First-principles data

crystal & system & functional & remark & interface distance d from the film's terminal cations to the electrode's first atomic layer [Å] & first-layer buckling of the electrode [Å] & net Bader charge on the half of the electrode adjacent to the interface [e/nm²] & mean Bader charge q$_{Bader}$ of the film's outermost O [e] & largest outward offset of the film's O from its terminal cation layer [Å] \\
\hline
short-circuited Ru(0001)/Hf$_{0.5}$Zr$_{0.5}$O$_{2}$(111)/Ru(0001) capacitor with a polar Pca2_1 film & 6 cation planes thick, ordered alloy, hcp Ru strained to fit the film, abrupt single-domain model, polarization counted from cubic fluorite, with Y in place of all the outermost cations and 1/2 O removed for each outermost cation at its top interface, polarized away from the top interface, at the interface that the polarization points away from & r2SCAN+rVV10 & not checked against measurements; the film reconstructed here & 2.92 & 0.24 & 0.38 & -1.24 & 1.36 \\